First-principles data

With DFT (r2SCAN), we obtain for Sn at a substitutional site paired with N at a substitutional site in diamond cubic elemental silicon [Fd-3m, cubic] (charge -1, Cs but nearly C3v symmetry, local vibrational mode: the 2nd highest of 2) a fractional contribution of the defect's nitrogen atom to the kinetic energy of the mode of 0.77, a fractional contribution to the mode kinetic energy from a Si neighbour 1.84 Å away from the N of the defect of 0.12, a fraction of the mode's kinetic energy on a Si atom 1.83 Å from the defect's N atom (larger fraction of 2 such atoms) of 0.05, a mode KE fraction on one Si at 1.83 Å from defect N (lower of 2 values) of 0.04 and a displacement angle θ relative to ⟨111⟩ (defect N) of 20 deg. With DFT (r2SCAN), we obtain for C on the Si site paired with As on the Si site in 4H-carborundum (4H polytype, charge +1, C1 symmetry, local vibrational mode: the 3rd highest of 6 found about its light atoms, mostly of atoms other than the defect's C, in a phonon gap) (remark: the defect has a further local mode, which wasn't calculated) a fractional contribution of the defect's carbon atom to the kinetic energy of the mode of 0.03. With DFT (r2SCAN), we obtain for a H interstitial defect paired with S on the O site in baddeleyite-type hafnium(IV) oxide (charge -1, at a 3-fold site of O, C1 symmetry, local vibrational mode: the 3rd highest of 3) a fractional contribution of the defect's hydrogen atom to the kinetic energy of the mode of 0.89 and a fractional contribution to the kinetic energy of the mode from one oxygen atom located 2.28 Å from the defect hydrogen of 0.06. Calculations on a Cu interstitial defect paired with C on the Si site in α-quartz silicon(IV) oxide (charge +2, C1 symmetry, local vibrational mode: the highest of 2) with DFT (r2SCAN) yield a fractional contribution of the defect's carbon atom to the kinetic energy of the mode of 0.67, a fractional contribution to the kinetic energy of the mode from one oxygen atom located 1.27 Å from the defect carbon of 0.23, a fractional contribution to the kinetic energy of the mode from one oxygen atom located 1.28 Å from the defect carbon of 0.06 and an angle between the c axis and the displacement of the defect C atom of 37 deg. Calculations on Be on Ga's site next to O on N's site in wurtzite GaN [P63mc] (charge 0, C3v symmetry, local vibrational mode: the 4th highest of 4, shared by the defect's Be and O, in a phonon gap) with DFT (r2SCAN) yield a fraction of the mode's kinetic energy on a Ga atom 1.96 Å from the defect's O atom (2nd largest fraction among 3 such atoms) of 0.02, a fraction of the mode's kinetic energy on a Ga atom 1.96 Å from the defect's O atom (3rd largest fraction among 3 such atoms) of 0.02 and an angle between the c axis and the displacement of the defect Be atom of 0 deg. Calculations on a N vacancy paired with C on the Si site in beta-trisilicon tetranitride (charge +3, Cs symmetry, local vibrational mode: the 2nd highest of 2) with DFT (r2SCAN) yield a fractional contribution of the defect's carbon atom to the kinetic energy of the mode of 0.61, a proportion of the vibrational mode's kinetic energy carried by an N neighbour 1.40 Å away from the C of the defect (greater share of 2 such neighbours) of 0.11, a mode kinetic energy fraction on N at 1.40 Å from the defect C atom (lower value of 2 such neighbors) of 0.10, a fractional contribution to the kinetic energy of the mode from one nitrogen atom located 1.38 Å from the defect carbon of 0.04 and an angle between the c axis and the displacement of the defect C atom of 1 deg.